First-principles data

[HSE06] vacant N site near the boundary between SiO2 and GaN(1-100), 0.5 Å from interface 1 on the GaN side, at a site with 3 Ga and 1 Si nearest neighbours (remark: one site in one model; a metastable level; the defect moves or rebonds away from this site; includes a wider rearrangement of the stack; this method missed its lab check): E_t − E_v (+3/+2), GaN = 2.08 eV, E_CBM(GaN) − ε(+3/+2) = 1.13 eV, trap energy E_T − E_V for the +3/+2 transition, with respect to the a-SiO2 valence band = 2.98 eV, trap depth below the conduction band of amorphous SiO2, +3/+2 transition = 4.50 eV
[HISS] C on Ga's site near the interface of Al2O3 on GaN(0001), 3.3 Å into the GaN from interface 1, the Ga face, (0001), of GaN against Al2O3 (remark: one site in one model; a metastable level in HSE06; the same calculation in HSE06 missed its lab check): E_t − E_v (+2/+1), GaN = 0.93 eV, E_t − E_v (+1/0), GaN = 3.39 eV, E_t − E_v (0/-1), GaN = 3.65 eV